{"formula": "m-ZrO2", "case": "H–Ta complex (H_i–Ta_Zr), charge -1, spin 1/2, about C1 symmetry, nucleus: Ta with 1 H at 1.81 Å and 7 O at 2.07 to 2.32 Å, part of the defect and with the most spin", "xc": "HSE06", "remark": "transition-metal guests' couplings missed their lab check; much of the isotropic part may be the PAW potential's error; the PAW potential made test molecules' isotropic parts too large; the orbital term is left out, and may be large; the isotropic part lacks core polarization; in a test radical the isotropic part was over 25% off the all-electron value", "isotropic ¹⁸¹Ta hyperfine coupling a [MHz]": -495}
{"formula": "monoclinic HfO2", "sg": "P2_1/c, no. 14", "case": "N–Ta complex (N_i–Ta_Hf), charge -3, spin 1/2, about C1 symmetry, nucleus: Ta with 6 O at 1.98 to 2.33 Å and 1 N at 2.10 Å, part of the defect and with the most spin", "xc": "DD-PBE0 on HSE06 geometries", "remark": "transition-metal guests' couplings missed their lab check; much of the isotropic part may be the PAW potential's error; the PAW potential made test molecules' isotropic parts too large; the orbital term is left out, and may be large; the isotropic part lacks core polarization", "isotropic ¹⁸¹Ta hyperfine coupling a [MHz]": -400}
{"formula": "zinc-blende SiGe", "sg": "F-43m", "case": "Ta on Si's site, an ordered alloy, charge -1, spin 1, about Td symmetry, nucleus: Ta with 4 Ge at 2.52 Å, part of the defect and with the most spin", "xc": "PBEsol on HSE06 geometries", "remark": "transition-metal guests' couplings missed their lab check; much of the isotropic part may be the PAW potential's error; the PAW potential made test molecules' isotropic parts too large; the orbital term is left out, and may be large; the isotropic part lacks core polarization", "isotropic ¹⁸¹Ta hyperfine coupling a [MHz]": -28.8}